First-principles data

We ran r2SCAN+rVV10 on P6/mmm LaGa2(0001) on Pnma BaCu2Se2(101) (remark: this method failed a lab check: work of separation) and found that its work per unit area to separate the interface into two free surfaces is 1.82 J/m^2.
When Fddd BaAu2P4(011) on P63/mmc InGaO3(10-10) is calculated with r2SCAN+rVV10, the work per unit area to separate the interface into two free surfaces is 0.96 J/m^2, the shortest interatomic distance across the interface is 1.63 Å and the potential step due to the interface dipole is 0.61 eV.
We ran r2SCAN+rVV10 on the Fd-3m TiW(110) [bcc (110)]/F-43m CuBr(110) interface (remark: this method failed a lab check: work of separation) and found that its work per unit area to separate the interface into two free surfaces is 2.42 J/m^2.
When Sb(0001) deposited on MgWO4(010) (wolframite structure) is calculated with r2SCAN+rVV10 (remark: this method failed a lab check: a work of adhesion's change between two substrates), the reversible work per unit area to separate the interface into two free surfaces is 0.31 J/m^2 and the work of adhesion (capped at twice the metal surface energy) is 0.31 J/m^2.